Calculated properties

| Formula | Space group | System | Functional | Result |
|---|---|---|---|---|
| Hg2SSe (11-20) | P3m1, no. 156 | t_film = 8.5 Å | DFT-PBE | ionization energy 5.5 eV |
| In4GaAlP6 | Cm, no. 8 | - | DFT-PBE | volume 24 Å3/atom |
| Li2VAlO4 | - | (100) slab, about 10 Å thick, orientation given in the ordered crystal's axes, with cobalt in place of the outermost vanadium | DFT-PBEsol | largest atomic spin magnetic moment 2.277 Bohr magnetons |
| HfZr2CN2 (010) | Immm, no. 71 | t_film = 6.9 Å | DFT-PBE | workfunction 2.6 eV |
| ZrTiS2Se2 | P3m1 | As substituting for Se (next to 3 Zr), under -3% of biaxial strain in the (0001) plane, 12.5% As | PBE+D3(BJ) | a 3.456 Å; c-axis lattice parameter 11.64 Å; average distance from the dopant site to its 3 nearest neighbors 2.726 Å; atomic volume change ΔΩ/Ω0 -1.066 % |
| PtTe | R-3m, no. 166 | two-dimensional structure, 4-layer | DFT (LDA) | mean density of states in a window of roughly ±0.2 eV centred on EF 0.488 states/eV per atom |
| Si3Ge | Cc | - | DFT-PBEsol | a 9.446 Å; b-axis lattice constant 6.690 Å; c-axis lattice parameter 6.687 Å; mass density 3.482 g/cc; avg. NN distance rNN 2.363 Å; conventional unit-cell parameter β 134.9 ° |
| Ti2CN (10-10) | R-3m, no. 166 | t_film = 5.2 Å | DFT-PBEsol | surface energy γ 3.9 J/m2 |